DFT results

Crystal & System & Method & Remark & Thermochemical threshold at 0 K [eV] \\
\hline
gas-phase dissociative ionization e⁻ + SiCl2(py) → SiCl2⁺ + pyridine + 2 e⁻ & py: pyridine & PBE0-D3(BJ)//ωB97X-D3(BJ) & not checked against measurements & 10.56 \\
the gas-phase ion-pair formation e⁻ + SiH(NMe2)3 → SiH(NMe2)2⁺ + NMe2⁻ + e⁻ & - & PBE0-D3(BJ)//ωB97X-D3(BJ) & not checked against measurements & 9.02 \\
the gas-phase dissociative electron attachment e⁻ + Co(O)H → CoO + H⁻ & - & B2GP-PLYP-D3(BJ)//ωB97X-D3(BJ) & not checked against measurements; the double hybrid and the other functionals disagree; spin-contaminated & 2.61 \\
gas-phase ion-pair formation e⁻ + MeCHO → CH3CO⁺ + H⁻ + e⁻ & parent molecule: acetaldehyde & PBE0-D3(BJ)//ωB97X-D3(BJ) & not checked against measurements & 10.12 \\
gas-phase ion-pair formation e⁻ + n-C4F9 → C2F5⁻ + C2F4⁺ + e⁻ & parent molecule: nonafluorobutyl radical & ωB97M-V//ωB97X-D3(BJ) & not checked against measurements & 9.40 \\
gas-phase dissociative electron attachment e⁻ + B(OMe)2 → B(OMe) + OCH3⁻ & - & r2SCAN-D4//ωB97X-D3(BJ) & not checked against measurements & 2.38 \\
gas-phase dipolar dissociation e⁻ + AlH(PH$_{3}$) → AlH⁻ + PH$_{3}$⁺ + e⁻ & - & PBE0-D3(BJ)//ωB97X-D3(BJ) & not checked against measurements & 9.76 \\
gas-phase dissociative ionization e⁻ + IrCp(C2H4)(CO) → IrCp(C2H4) + CO⁺ + 2 e⁻ & - & B2GP-PLYP-D3(BJ)//ωB97X-D3(BJ) & not checked against measurements & 16.87 \\